Crystal & Space group & Case & Method & Remark & Result \\
\hline
PdRuF6 & R-3, #148 & (0001)-plane biaxial strain: +1% & r²SCAN & - & a 5.081 Å; lattice constant c 14.06 Å; mass per unit volume 5.095 g/cc; ⟨d_NN⟩ 1.955 Å; minimum first-shell distance around Pd 2.159 Å; longest Pd–neighbour distance in the first coordination sphere 2.159 Å \\
K2CaI3Br & Cm, #8 & - & SevenNet-l3i5+D3(BJ) (machine-learned potential) & - & v_t (polycrystal) 1.458 km s⁻¹; θ_D from the mean sound velocity 144.4 K \\
Sr2CaO3 & P-3m1 & +0.5% biaxial strain in the (0001) plane & rigid-ion Morse (force field) & without LO-TO splitting & highest-frequency Γ mode without LO–TO splitting 502 1/cm \\
Zn3CdO2S2 & C2 & +3% biaxial strain in the (001) plane & PBEsol & without LO-TO splitting & highest-frequency Γ mode without LO–TO splitting 439 1/cm \\
ZrAlSe & P4/nmm, #129 & in the unit cell of ZrGaSe & HSE06 & - & electronic density of states near the Fermi level (within about 0.2 eV) 0.316 states/eV per atom \\
GaPSe4 & P-42c & - & PET-OMat-S+D3(BJ) (machine-learned potential) & doubtful: it relaxed to a cell whose proportions differ from the given one's by over 8% & arithmetic mean of the Voigt and Reuss shear moduli 12.59 GPa; VRH Young's modulus 31.22 GPa; elastic tensor component C11 76.44 GPa; elastic tensor component C12 -2.46 GPa; elastic tensor component C13 7.11 GPa; elastic tensor component C33 23.78 GPa \\
Sr3Ti2SnO9 & P-3m1 & -2.4% uniaxial strain along [11-20] & r²SCAN & without LO-TO splitting & highest-frequency Γ mode without LO–TO splitting 853 1/cm \\
SbGaTe3 & P21/m, #11 & - & LDA & - & min. optical phonon freq. at Γ (imag. as negative) 20.38 1/cm \\
ZrNbCN & Pmma, #51 & - & PET-OMat-S (machine-learned potential) & - & K_0 243 GPa \\
InScTe & P4/nmm, #129 & - & r²SCAN & - & mean atomic volume 31 Å³/atom \\
Fe3Cd & Cmmm & - & WC & doubtful: a reported test of magnetic order or of stability may not show what is said of it & largest local magnetic moment (spin contribution) 2.551 μ_B \\
Ca2NI & P63/mmc, #194 & under an applied pressure of 0.5 GPa & r²SCAN & - & ΔV/V_0 -0.888 % \\